## Ba<sub>5</sub>P<sub>4</sub> (Cmce)
hybrid DFT (HSE06) results
theoretical energy gap: 1.56 eV

## TaNb6Pd (Pm-3)
DFT (r2SCAN) results
cell length a: 5.229 Å
D<sub>calc</sub>: 9.809 g/cm^3
average nearest-neighbor distance ⟨d<sub>NN</sub>⟩: 2.690 Å

## MnRu<sub>2</sub>Sn (P4/mmm)
MACE-MPA-0 (machine-learned potential) results
cell volume per atom: 15.3 Å3/atom

## MgCd<sub>3</sub>Te<sub>4</sub> (P3m1), under uniaxial strain of +2% in the [1-100] direction
DFT (PBEsol) results
strain-induced change in total energy: 1.577 meV per atom
stress along the uniaxial loading direction (positive for tension): 0.756 GPa